Simulation summary

the Cs2IrOCl5(001) surface (Cmcm) (film thickness 17.3 Å) was studied in DFT (r2SCAN), where its ionization energy equals 6.5 eV.